First-principles data

Q: What does r²SCAN with spin–orbit coupling give for CsK2Na3Br6 (C2/m)?
A: The hole-band spin splitting is 0.00 meV, the valence-band spin-splitting strength α_v is 0.00 eV Å, the conduction-band spin splitting is 0.00 meV and the spin-splitting coefficient α_CB is 0.00 eV Å.

Task: estimate the r²SCAN with spin–orbit coupling result for monoclinic Li4 O6 Pt1 Ti1 (C2, #5).
Answer: hole-band spin splitting 150 meV and conduction-band spin splitting 61 meV

Task: estimate the r²SCAN with spin–orbit coupling result for Ba4GaNbO8 (P21/c).
Answer: hole-band spin splitting 0.00 meV, valence-band spin-splitting strength α_v 0.00 eV Å, conduction-band spin splitting 0.00 meV and spin-splitting coefficient α_CB 0.00 eV Å

Q: What does r²SCAN with spin–orbit coupling give for monoclinic Bi4 Hg1 S7 (Cm, #8)?
A: The hole-band spin splitting is 16 meV, the valence-band spin-splitting strength α_v is 0.23 eV Å, the conduction-band spin splitting is 59 meV and the spin-splitting coefficient α_CB is 0.81 eV Å.

Task: estimate the r²SCAN with spin–orbit coupling result for tetragonal Al2 Mg1 Se4 (I-42m, #121).
Answer: hole-band spin splitting 0.00 meV, conduction-band spin splitting 0.00 meV and spin-splitting coefficient α_CB 0.06 eV Å

Task: estimate the r²SCAN with spin–orbit coupling result for C18H48Si4Sn (R3).
Answer: hole-band spin splitting 86 meV and conduction-band spin splitting 0.00 meV

Task: estimate the r²SCAN with spin–orbit coupling result for rhombohedral Hf1 Rb3 S8 Sc3 (R-3m, #166).
Answer: hole-band spin splitting 0.00 meV, valence-band spin-splitting strength α_v 0.00 eV Å, conduction-band spin splitting 0.00 meV and spin-splitting coefficient α_CB 0.00 eV Å

Task: estimate the r²SCAN with spin–orbit coupling result for hexagonal BiPO₄ (P3₁21, #152).
Answer: hole-band spin splitting 4 meV, valence-band spin-splitting strength α_v 0.12 eV Å and conduction-band spin splitting 0.00 meV

Q: What does r²SCAN with spin–orbit coupling give for monoclinic As2 O3 (P2₁, #4)?
A: The hole-band spin splitting is 0.00 meV and the conduction-band spin splitting is 42 meV.

Q: What does r²SCAN with spin–orbit coupling give for orthorhombic La2 Mg3 P6 Si1 (Pnma, #62)?
A: The hole-band spin splitting is 0.00 meV, the valence-band spin-splitting strength α_v is 0.00 eV Å, the conduction-band spin splitting is 0.00 meV and the spin-splitting coefficient α_CB is 0.00 eV Å.

Q: What does r²SCAN with spin–orbit coupling give for monoclinic Br4 K2 Na1 Tl1 (P2/m, #10)?
A: The hole-band spin splitting is 0.00 meV, the valence-band spin-splitting strength α_v is 0.00 eV Å, the conduction-band spin splitting is 0.00 meV and the spin-splitting coefficient α_CB is 0.00 eV Å.

Task: estimate the r²SCAN with spin–orbit coupling result for CsCl-type NaCl.
Answer: hole-band spin splitting 0.00 meV, valence-band spin-splitting strength α_v 0.00 eV Å, conduction-band spin splitting 0.00 meV and spin-splitting coefficient α_CB 0.00 eV Å